Calculated properties

According to r2SCAN+rVV10, HfCl4 adsorbed on a full inhibitor layer of 1,2,4-triazole (bound by triazole + OH* → C2H2N3* + H2O; 3.4 per nm²), less one molecule per cell, on amorphous SiO2 with 4.1 OH per nm² (1.45 nm² cell) (remark: not checked against measurements; one patch of a glass that a learned potential made; the slab has a lower form) has an energy of molecular adsorption, with negative values meaning bound of -1.69 eV.